{"formula": "ZnAl2SiO6", "sg": "Aem2", "xc": "DFT-r2SCAN", "theoretical density [g cm⁻³]": 4.29, "formation energy with respect to competing phases [meV per atom]": 32, "E_coh per atom [eV per atom]": 5.94}
{"formula": "LuPd2", "sg": "Fd-3m", "xc": "DFT-r2SCAN", "theoretical density [g cm⁻³]": 11.91, "E_coh per atom [eV per atom]": 4.98, "DOS at the Fermi level [per eV per atom]": 0.465}
{"formula": "AgBI4", "sg": "I-4", "xc": "DFT-r2SCAN", "theoretical density [g cm⁻³]": 4.68, "E_coh per atom [eV per atom]": 2.51}
{"formula": "GaCr2TiN2", "sg": "P63/mmc", "xc": "DFT-r2SCAN", "theoretical density [g cm⁻³]": 6.23, "formation energy with respect to competing phases [meV per atom]": 38, "E_coh per atom [eV per atom]": 4.95, "DOS at the Fermi level [per eV per atom]": 0.27}